DFT results

Task: estimate the r2SCAN result for PbNd3O6 [#148].
Answer: BTE-calculated LTC along the a axis at 300 K using r2SCAN 4.09 W/(m·K), b-axis lattice thermal conductivity at 300 K from the Boltzmann transport equation with r2SCAN 4.09 W/(m·K), κ_ph ∥ c (300 K, BTE, r2SCAN) 4.33 W/(m·K), κ-weighted median phonon MFP (r2SCAN, BTE, 300 K) 74.1 nm, average LTC at 300 K excluding isotope scattering, from r2SCAN Boltzmann transport calculations 4.19 W/(m·K) and 4ph scattering rate Γ_4ph normalised by the total rate for heat-carrying modes at 300 K (BTE with r2SCAN force constants) 7.6 %

Task: estimate the strained cells' levels (r2SCAN, without spin-orbit coupling) result for Cd3ZnSe4 [P-43m].
Answer: hole deformation potential Ξ_h 1.8 eV

Task: estimate the r2SCAN result for YNi4In6 [#121].
Answer: net magnetization 0.00 Bohr magnetons per atom

Q: What does phonons alone in r2SCAN, at 300 K give for TbNiGe [#62]?
A: The electron mean free path λ at 300 K (r2SCAN) is 4.1 nm.

Q: What does Boltzmann equation in the hybrid HSE06, with Mg's mass set to 65.4 give for MgGeO3 ilmenite (temperature: 300, grain: 20, mass of: Mg, mass: 65.4)?
A: The ⟨κ_l⟩ (300 K, BTE, HSE06, one element assigned a different mass) is 14.14 W/(m·K), the maximum directional κ_lat at T = 300 K from the phonon BTE with HSE06 force constants and an artificial mass for one element is 14.88 W/(m·K), the lowest directional κ_L at 300 K from the HSE06 phonon Boltzmann transport equation with one element's mass modified is 12.65 W/(m·K), the lattice thermal conductivity anisotropy ratio κ_max/κ_min at 300 K (BTE, HSE06, one element's mass changed) is 1.18, the average κ_L without isotope scattering at 300 K (HSE06 BTE, one element's mass modified) is 14.56 W/(m·K) and the phonon ⟨Γ/ω⟩ at 300 K (HSE06, BTE, modified mass for one element) is 1.39 %.

Task: estimate the HSE06 with independent particles, at long wavelengths result for MgIn2N2 [R-3m].
Answer: long-wavelength birefringence in the independent-particle approximation with HSE06 bands 0.300 and static refractive index (HSE06, independent-particle approximation) 2.78

Q: What does Boltzmann equation in r2SCAN give for Mg3ZnS4 [Pmn21] (temperature: 300)?
A: The average κ_L at 300 K (BTE, r2SCAN) is 14.03 W/(m·K), the r2SCAN BTE phonon thermal conductivity κ_ph in the direction of poorest heat conduction at 300 K is 12.61 W/(m·K), the κ_L,max/κ_L,min at 300 K (r2SCAN, BTE) is 1.17, the mean phonon Γ/ω (r2SCAN, 300 K) is 0.8 % and the ratio of coherence conductivity κ_c to total lattice thermal conductivity κ_L at 300 K (BTE with the r2SCAN functional) is 1.40 %.

Q: What does r2SCAN give for a (01-15)-oriented surface of Sc3S2 [#166]?
A: The work function Φ is 3.11 eV.